DFT results

SevenNet-l3i5 (machine-learned potential) predicts that Ga substituting for Zn (next to 4 Hf, 4 Y and 3 Zn) in Y2Hf3Zn2 in R3m (1 in 8) has a substitution energy E_sub of -0.59 eV.
hybrid DFT (HSE06) gives a (101)-oriented surface of La2Y4Sn3O2 in I4/mmm (9.1 Å thick layer) (remark: doubtful: it includes the strain energy of another functional's geometry) a surface energy γ of 0.98 J/m^2.
LDA (VWN) gives CrB-type VB in Cmcm an electronic DOS in a window of about ±0.2 eV centered on the Fermi energy of 0.306 states/eV per atom and a mean Fermi velocity ⟨v_F⟩ of 3.976 10⁵ m/s.
DFT (r2SCAN) gives LiP (lithium monophosphide) in P21/c a calculated direct band gap of 1.351 eV.
DFT-PBEsol gives the neutral F self-interstitial (F_i) in H2PbAlO2F3 in P-1 (36-atom supercell, referenced to the pure elements) a defect formation enthalpy ΔH_f of 0.03 eV.
DFT (LDA) predicts that the (100) surface of Cs2MgCl4 in I4/mmm (10.1 Å film) has a VBM depth below vacuum of 5.64 eV.
hybrid DFT (HSE06) predicts that a (100)-oriented surface of ordered Mg0.5Zn0.5O in P4/nmm (6.0 Å thick layer) has a mean nearest-neighbour (NN) spacing of 1.995 Å, a separation of the film's two opposite outermost atomic planes of 4.483 Å and a shortest interatomic distance d_min of 1.966 Å.
PBEsol+DMFT predicts that an Y dopant on an In site (Y_In) (6-fold site) in Ni2In3 in P-3m1 (x_Y = 16.7%) has a long-time d-shell moment in the paramagnet (maximum over sites) of 0.045 μ_B and a largest instantaneous d-shell magnetic moment of 0.971 μ_B.
DFT (r2SCAN) gives SnPtS3Se in Cm (remark: doubtful: it includes the strain energy of another functional's geometry) a ΔE_f of -0.48 eV per atom.
DFT (r2SCAN) gives a (110)-oriented surface of Ca2AuBi in Fm-3m (5.3 Å thick layer) a VBM depth below vacuum of 3.32 eV.
DFT (r2SCAN) gives the (110) surface of SrNiAl2 in Cmcm (7.7 Å film) an electronic DOS in a window of about ±0.2 eV centered on the Fermi energy of 0.483 states/eV per atom.
DFT-PBEsol predicts that a (110)-oriented surface of TiVCoAl in F-43m (10.5 Å thick layer) has a work function φ of 4.49 eV.
DFT-PBEsol predicts that Na substituting for Cd (site 2 of 3) in ScCd3InO6 in R3m (1 in 12) (remark: doubtful: the moment doesn't fit the electron count, so bands are partly filled on this k-mesh) has a net spin magnetisation per cell of 0.776 μ_B and a maximum site-projected spin moment of 0.158 μ_B.
r2SCAN+SOC gives a Bi dopant on a Sb site (Bi_Sb) in CaPtSb in Pnma (1/8 substitution) (remark: doubtful: it includes the strain energy of another functional's geometry) a substitution energy E_sub of 0.78 eV.
DFT (r2SCAN) gives ordered Rb0.5Li0.5HBr2 in I222 a θ_D from the mean sound velocity of 150.3 K.
PBEsol+SOC predicts that a Lu dopant on an Y site (Lu_Y) in SrYIr4 in F-43m (1/4 substitution) has an electronic DOS in a window of about ±0.4 eV centered on the Fermi energy of 0.820 states/eV per atom.
DFT (r2SCAN) gives SrNi2Ge2 in I4/mmm a mean atomic volume of 17.8 Å³ per atom.
DFT (r2SCAN) predicts that the (010) surface of Fe2AgS3 in P21/c (9.2 Å film) has an electronic DOS in a window of about ±0.2 eV centered on the Fermi energy of 0.579 states/eV per atom, a spin polarisation near the Fermi level of 6.66 % and a maximum site-projected spin moment of 2.991 μ_B.
hybrid DFT (HSE06) predicts that TiCo in Cmcm has an electronic DOS in a window of about ±0.4 eV centered on the Fermi energy of 0.288 states/eV per atom.
DFT-PBEsol gives a C dopant on a N site (C_N) (next to 1 Al and 3 Ga) in ordered Ga0.75Al0.25N in Pmm2 (1/16 substitution) (remark: doubtful) a net spin magnetisation per cell of 0.344 μ_B and a maximum site-projected spin moment of 0.100 μ_B.
optB88-vdW gives Mg2Zn4S3Se3 in Pm a calculated largest energy gap near the Fermi level of 1.823 eV and a calculated HOMO-LUMO gap of 1.823 eV.
DFT (r2SCAN) gives a Ta dopant on a vanadium site (Ta_V) (site 4 of 4) in HfV8Mo3 in P3m1 (1/24 substitution) a unit-cell parameter a of 5.030 Å, a cell length c of 8.079 Å, an average bond length at the dopant site (12 nearest neighbors) of 2.762 Å and a ΔV/V (per-atom volumes) of 1.098 %.
DFT (r2SCAN) gives a Zr dopant on a Hf site (Zr_Hf) in Hf2TaPt9 in P4/mmm (1/4 substitution) a substitution energy E_sub of 0.14 eV.
DFT-PBEsol gives a (10-11)-oriented surface of Ti2PdCu2Zn2 in R-3m (10.8 Å thick layer) (remark: doubtful: the cells may be in different spin or electronic states, so their differences needn't come from the stated change) a spin polarisation near the Fermi level of -14.11 %.